| compound | system | method | remark | log10 of the rate constant of crossing the barrier in s⁻¹ (from the adsorbed state, 100 °C) | log10 of the rate constant of crossing the barrier in s⁻¹ (from the adsorbed state, 200 °C) | log10 of the rate constant of crossing the barrier in s⁻¹ (from the adsorbed state, 300 °C) | log10 of the rate constant of crossing the barrier in s⁻¹ (from the adsorbed state, 400 °C) |
|---|---|---|---|---|---|---|---|
| OH-terminated α-cristobalite SiO2(101), 4.9 single SiOH/nm² | reaction O-H* + Ni(dmamp)2 → O-Ni(dmamp)* + Hdmamp (first ligand exchange; dmamp = 1-dimethylamino-2-methyl-2-propoxo), surface supercell of 1.63 nm² | transition-state theory on rev-vdW-DF2//r²SCAN+rVV10 | r2SCAN+rVV10 missed its lab check on barriers; a higher saddle may lie on the way; a lower path may exist; a spin crossing wasn't calculated; the products lie above the transition state | -1.2 | 1.8 | 3.7 | 5.1 |